Formula	System	Method	Remark	Initial-state O 1s binding-energy shift (relative to its element's mean in the defect-free film) [eV]
amorphous InGaZnO4 of low density (5.53 g/cm³)	O atom (neighbours Ga at 1.84 Å (which has 4 O), In at 2.09 Å (5 O), In at 2.10 Å (4 O)), defect-free, quenched sample 3	r²SCAN	not checked against measurements; a learned potential made the glass	0.42